First-principles data

We ran r2SCAN on Mg6GaGe2 (P-62m) and found that its formation energy is -0.20 eV/atom.